Calculated properties

| formula | space group | system | functional | remark | result |
|---|---|---|---|---|---|
| cubic magnesium nitride | - | molybdenum atom occupying a magnesium lattice site, substitution level 1/24 | r2SCAN+rVV10 | - | total spin magnetic moment of the cell 4 Bohr magnetons; largest local magnetic moment (spin contribution) 1.711 Bohr magnetons |
| (110)-oriented CoAg3Zn4 surface | P4/mmm, #123 | 8.0 Å thick layer | HSE06 | - | net magnetic moment μ 0.22 Bohr magnetons per atom |
| Ti7Al6 | R-3m, #166 | neutral titanium vacancy defect (15-fold site), supercell size: 52 atoms | rev-vdW-DF2 | - | mean density of states in a window of roughly ±0.4 eV centred on EF 0.879 states/eV per atom |
| Sr6Sn2O | P21/c | neutral Sr-on-Sn antisite, 36-atom cell | HSE06 | doubtful: the moment doesn't fit the electron count, so bands are partly filled on this k-mesh | calculated energy separation between the highest filled and lowest empty states 0.000 eV; total spin magnetic moment of the cell 3.5 Bohr magnetons; largest local magnetic moment (spin contribution) 0.491 Bohr magnetons |